Calculated properties

Task: estimate the r2SCAN+rVV10 result for the reaction O-Mn(iPr-amd)* + H2S → O-Mn(SH)* + HiPr-amd (co-reactant's ligand exchange; following O-H* + Mn(iPr-amd)2 → O-Mn(iPr-amd)* + HiPr-amd; the grafted Mn is bonded to one O and one OH of the surface; iPr-amd = N,N'-diisopropylacetamidinato) on α-cristobalite SiO2(101) with 4.9 Q3 silanols (single Si-OH) per nm² (lateral cell area of 1.63 nm²).
Answer: length of the newly formed Mn-S bond in the product 2.30 Å

Task: estimate the PBEsol ΔSCF on r2SCAN+rVV10 geometries result for a surface Hf atom (bonded to 6 O, and to N of the adsorbate; 1.5 Å below the adsorbate-free surface's top heavy atom) beside the adsorbed product of the step O-Ta(NtBu)(NEt2)2* + H2O → O-Ta(NtBu)(NEt2)(OH)* + HNEt2 (earlier: Ta(NtBu)(NEt2)3 binds at O-H and loses NEt2 as HNEt2) on hydroxylated monoclinic HfO2(-111), with 2.3 terminal OH and 2.3 bridging OH per nm² (coverage 0.76 per nm²) (remark: its lab check passed, but had no case like this; its calibration, in a metal, may not carry over; the product may have lower forms; less sure for a transition metal in a compound).
Answer: Hf 4f7/2 core ionization energy (relative to the vacuum level of the surface with no adsorbate, calibrated using one experimental peak) 20.88 eV